Simulation summary

compound  space group  case  functional  remark  result  experimental value
Ti2ZrNi4Sb4  I-42m  -  r²SCAN  -  maximum zone-centre vibrational frequency of the computational cell 272.1 cm-1  -
TiSc₂N₃  #71  at the lattice parameters of Sc₂ZrN₃  HSE12s  -  density of states within about 0.2 eV of the Fermi energy 0.217 states/eV per atom  -
ZnLiCsF₆  #149  -  PET-OMat-S (machine-learned potential)  without LO-TO splitting  highest optical phonon frequency at Γ 436 cm-1  -
TlKS  #156  -  GGA-PBEsol  -  static relative permittivity 9.9  -
LaOBr  P4/nmm  at 1 GPa  HSE  without LO-TO splitting  highest optical phonon frequency at Γ 462 cm-1  -
ordered In₀.₅Al₀.₅N  #156  at p = 2.5 GPa  HSE  -  computed minimum direct band gap 2.218 eV  In0.5Al0.5N (alloy, wurtzite, P63mc): optical gap = 2.56 eV (film, sputtered on sapphire, degenerate n-type 10^20-10^21 cm-3, Burstein-Moss shifted)
Al₂In₂PAs₃  #160  +3.38% [1-100]/[11-20] shear strain  HSE  -  ⟨dNN⟩ 2.490 Å; shortest As nearest-neighbour distance 2.447 Å; first-shell As bond distance (max.) 2.647 Å  -
MgK2ZnF6  Fm-3m  -  SevenNet-l3i5 (machine-learned potential)  -  G_VRH 37.30 GPa; aggregate Young's modulus Y (VRH) 95.00 GPa; elastic stiffness constant C11 122.1 GPa; elastic stiffness constant C12 43.79 GPa; elastic stiffness constant C44 36.13 GPa; VRH Poisson's ratio 0.273  -
GeSi3  Pmmn  +3% biaxial strain in the (001) plane  GGA-PBEsol  -  volume 21.3 Å3/atom  -
ordered Hf₀.₅Zr₁.₅Pt  #99  -  HSE  -  enthalpy of formation -0.82 eV/atom  -
Al₂AsSbO₈  #65  -  MGGAC  -  mh* (harmonic average over directions) 1.350 mₑ  -
Ca₄PI₅  #12  -  r²SCAN  -  vt (polycrystal) 1.893 km s⁻¹; θD^el 188.7 K  -
Rb₂SeCl₆  #225  -  GGA-PBEsol  -  static relative permittivity 8.3  -
IrO2  Pa-3  -  r²SCAN  -  electrical resistivity at 300 K 18.3 μΩ·cm  IrO2 (rutile, P42/mnm): resistivity = 49 μΩ cm (300 K)
Sn₂Ge₂S₂TeSe  #6  -  r²SCAN+rVV10  -  enthalpy of formation -0.34 eV/atom  -
SnZn₂Se₄  #82  -  r²SCAN  -  lattice constant a 5.625 Å; lattice parameter c 11.35 Å; density 5.231 g/cm^3; ⟨dNN⟩ 2.478 Å  -
SiGe₃N₄O₂  #1  -  r²SCAN  -  mean electronic dielectric constant ε∞ 3.655; directionally averaged long-wavelength refractive index 1.912  -
Al₂GaBN₄  #82  -  GGA-PBEsol  -  electron effective mass 0.47 mₑ  -
TaRh2  Cmcm  -2.4% biaxial strain in the (010) plane  r²SCAN  -  lattice constant a 3.710 Å; b-axis lattice constant 12.37 Å; lattice parameter c 3.838 Å; density 14.59 g/cm^3; ⟨dNN⟩ 2.647 Å; shortest Ta nearest-neighbour distance 2.631 Å  -
cinnabar (HgS)  -  +1.5% [0001]/[1-100] shear strain  r²SCAN+D3(BJ)  -  total energy per atom referenced to zero strain 0.321 meV/atom; shear stress component 0.287 GPa  -
PdZrGe  #189  -  MACE-MPA-0 (machine-learned potential)  without LO-TO splitting  highest optical phonon frequency at Γ 220 cm-1  -
Al₄In₂N₃As₃  #156  -  GGA-PBEsol  -  enthalpy of formation -0.28 eV/atom  -
ZnAu₂Pd  #99  -  r²SCAN+rVV10  -  enthalpy of formation -0.27 eV/atom  -
CuPdBa₂Sb₂  #187  -  HSE  -  elastic stiffness constant C33 73.64 GPa; elastic stiffness constant C44 25.85 GPa; VRH Poisson's ratio 0.282; aggregate compressional wave velocity VP 3.626 km s⁻¹; vt (polycrystal) 1.996 km s⁻¹; θD^el 213.5 K  -